Computed values

| Compound | Symmetry | Method | Elastic Debye temperature θD [K] |
|---|---|---|---|
| monoclinic Rh2As2TeSe | P21 | HSE06 | 412.3 |
| monoclinic Zr8C3N2 | C2/m | PBEsol | 519.1 |